formula & symmetry & case & theory & remark & result \\
\hline
cubic perovskite SrTaO3 & Pm-3m & S interstitial (S_i) & r²SCAN & with one O atom pushed out of its site, with the framework broken & single-atom sulfur binding energy in the host 0.16 eV \\
cubic Zr4BN3 (100) & Pm-3m & - & the study of adsorption in HSE06 (starting from r2SCAN's structures) & - & Ead of H using HSE06 -0.44 eV \\
monoclinic HfSe2IBr & C2 & - & HSE06+D3 & - & magnetic moment per atom 0.0 μB per atom \\
trigonal Ti3Mn2Rh & P-3m1 & - & r²SCAN & - & magnetic moment per atom 0.1 μB per atom \\
rhombohedral NaSmSe2 & R-3m & - & r2SCAN+rVV10 & 4f moments left out & magnetic moment per atom 0.0 μB per atom \\
rhombohedral Cd5TeSe4 & R3m & - & r2SCAN+rVV10 & - & theoretical density 5.65 g/cc; decomposition energy ΔEd (compound minus competing phases) 12 meV atom⁻¹; E_coh 2.67 eV/atom \\
monoclinic InAl2As3 & Cc & - & HSE06 & - & theoretical minimum direct band gap 1.98 eV \\
tetragonal Cu2HgSnTe4 & I-4 & - & r2SCAN+rVV10 & - & magnetic moment per atom 0.0 μB per atom \\
CuAu-ordered Ga2AsP & P-4m2 & interstitial Cd & the study of a defect in DD-RSH-CAM (with r2SCAN's lattice and size correction) & - & donor level below the CBM (DD-RSH-CAM) 0.31 eV; min(ET − EV, EC − ET) for the deepest defect level in DD-RSH-CAM 0.66 eV \\
rock-salt MgSe & Fm-3m & K on Mg's site & r2SCAN, against HSE06's band edges & with a trapped carrier that spread in a larger cell & energy of the defect's acceptor level (E_VBM = 0) 0.47 eV; depth of the defect's deepest level from the nearer band edge 0.47 eV \\
orthorhombic SrAl2SiO3N2 & P212121 & - & r²SCAN & - & ε∞ 3.28; lowest zone-centre optical mode frequency 78 cm-1; max. Gamma-point phonon frequency (incl. LO/TO splitting) 1035 cm-1 \\
orthorhombic Ho4SiTe3 & Cmmm & - & r2SCAN+rVV10 & 4f moments left out & magnetic moment per atom 0.0 μB per atom \\
GeSi7 & P-43m & - & evGW0 & - & theoretical energy gap 1.2 eV \\
FeCo7 & Im-3m & (321) surface & r²SCAN & - & surface energy 2.7 J m-2 \\
orthorhombic LaMg2Pd & Cmcm & neutral missing Pd atom (VPd), Pd-rich & r²SCAN & - & ΔEf 2.3 eV \\
tetragonal Zn5SeS4 & I-4m2 & - & r2SCAN+rVV10 & - & magnetic moment per atom 0.0 μB per atom \\
Ti3C2Sb & P63/mmc & - & PBEsol & - & theoretical density 6.19 g/cc; decomposition energy ΔEd (compound minus competing phases) -11 meV atom⁻¹; total density of states (TDOS) at EF 0.41 per eV per atom \\
cubic Zn(NO3)2 & Pa-3 & - & r²SCAN & - & theoretical density 3.00 g/cc; decomposition energy ΔEd (compound minus competing phases) 6 meV atom⁻¹; E_coh 3.70 eV/atom \\
triclinic Cs8Au8RuI15Br8 & P1 & - & r2SCAN+rVV10 & the magnetic order is undecided & magnetic moment per atom 0.1 μB per atom \\
monoclinic Ba2Ni & C2/m & - & r²SCAN & - & G 6 GPa; modulus of elasticity in tension 16 GPa \\
orthorhombic W2C & Pbcn & dilute Hf dopant & r²SCAN & - & solution energy of Hf -1.50 eV; enthalpy of solution of Hf at saturation 0.31 eV; Hf-induced volume change per dopant atom 3.8 Å3 \\
TiTaN & P4/nmm & - & r²SCAN & - & heat of formation -1.3 eV/atom \\
orthorhombic Sr3PtZn2 & Pnma & - & r²SCAN & - & magnetic moment per atom 0.0 μB per atom \\
cubic GdCu4Hg & F-43m & - & r²SCAN & - & maximum magnetic moment on an individual atom 7.08 μ_B; μ_0M_s 0.00 T; abs((N_↑ − N_↓)/(N_↑ + N_↓)) at EF 0.00 %; energetic preference for ferromagnetism over the lowest-lying alternative ordering -14 meV per magnetic atom \\
chalcopyrite AgGaSe2 (110) & - & atoms: as cut, against: water & HSE06, as a correction to r2SCAN+rVV10 & - & ionisation potential at the HSE06 level 5.61 eV; electron affinity χ calculated with HSE06 4.18 eV \\
orthorhombic Sr3LaZnRuO8 & Amm2 & - & r²SCAN & - & theoretical density 5.97 g/cc; decomposition energy ΔEd (compound minus competing phases) -13 meV atom⁻¹; E_coh 5.42 eV/atom \\
tetragonal BaCu2BiSb & P4/nmm & - & r2SCAN+rVV10 & - & magnetic moment per atom 0.0 μB per atom \\
orthorhombic BaMg5Ga2 & Immm & - & r²SCAN & - & magnetic moment per atom 0.0 μB per atom \\
La7Ge3 & P63mc & - & r²SCAN & - & theoretical density 6.14 g/cc; decomposition energy ΔEd (compound minus competing phases) -14 meV atom⁻¹; E_coh 4.61 eV/atom; total density of states (TDOS) at EF 0.45 per eV per atom \\
chalcopyrite ZnSnP2 & I-42d & (110) surface & r²SCAN & on (110), next to P and Sn & r2SCAN final-state (FS) energy of H2 split into neighbouring adsorbates -1.03 eV \\
Heusler Ni2ZrGa & Fm-3m & no spin & r²SCAN & - & theoretical density 8.30 g/cc; E_coh 4.98 eV/atom; total density of states (TDOS) at EF 0.803 per eV per atom \\
orthorhombic Al4SiC4 & Pnma & - & the study of doping limits (r2SCAN, against HSE06's band edges) & - & E_pin(p-type) − E_VBM 1.11 eV; CBM energy minus n-type Fermi-level pinning energy 0.48 eV; minimum of the electron and hole doping limits 0.48 eV \\